DFT results

## SiC (space group P63mc), Bi migration by the vacancy mechanism, 4H, on Si's site, paired with a vacancy of Si, charge +1, unpaired electrons: 2
r2SCAN results
remark: The figure for the path's top over the lowest pair with no antisite is too high
top of the highest hop in which the guest moves: 5.03 eV

## triclinic C₁₂H₁₁CdCl₂N₅O₃ (space group P-1), neutral O vacancy, 2i, frac. coords. 0.09 0.29 0.13, μ_O at the O-rich limit
r²SCAN+rVV10 results
defect formation energy: 1.65 eV

## Ag2In2TeSe3 (space group C2), (001) surface, ending in Se over In, from the bulk band edges
HSE06 results
electron affinity: 5.02 eV

## columbite O₂Ti, self-trapped hole (STH)
r2SCAN results
trapping energy: 0.31 eV
level above valence band: 1.20 eV
distortion energy: 0.89 eV
hopping barrier: 0.15 eV

## tetragonal CuLaOS (space group P4/nmm), O-on-S antisite defect, growth conditions most conducive to defect formation
r²SCAN with HSE06 band edges results
formation energy with Fermi level in mid gap: 1.69 eV

## orthorhombic BaNiO₂ (space group Cmcm), substitutional Y impurity at the Ba site
HSE06 results
transition level above valence band (+1/0): 1.87 eV
transition level below conduction band (+1/0): 0.81 eV

## monoclinic CdCu₂SSnTe₃ (space group Cm), substitutional F impurity at the S site, growth conditions most conducive to defect formation
r²SCAN+rVV10 with HSE06 band edges results
formation energy with Fermi level in mid gap: 1.55 eV

## Ag₂F₇GaNi weberite, (001) surface, terminated by 4 F, with Ag₂Ga₂ beneath, from the bulk band edges
r²SCAN+U results
electron affinity: 4.31 eV

## monoclinic HfO₂ (space group P2₁/c), substitutional N impurity at the O site paired with a Li interstitial defect
PBE0 results
remark: N_O–Li_i(+6) may not be converged; N_O(+5) may not be converged
binding energy (positive if they attract) (N_O(+5) + Li_i(+1) → N_O–Li_i(+6)): -0.32 eV

## triclinic B₆Ba₂O₁₃Zn₂ (space group P-1), (001) surface, Zn-terminated, with 2 O beneath
r2SCAN results
filled surface states above valence top: 0.28 eV
tensile surface stress averaged over directions: -0.3 N/m

## chalcopyrite GeMgSb₂, (110) surface, Sb-terminated, with MgGe beneath
r²SCAN+rVV10 results
empty surface states below conduction bottom: 0.41 eV
tensile surface stress averaged over directions: 0.7 N/m

## tetragonal Ag₂Si₂Y (space group I4/mmm), (001) surface, terminated by a half-occupied layer of Ag, with Si beneath
r2SCAN results
surface energy: 1.26 J/m²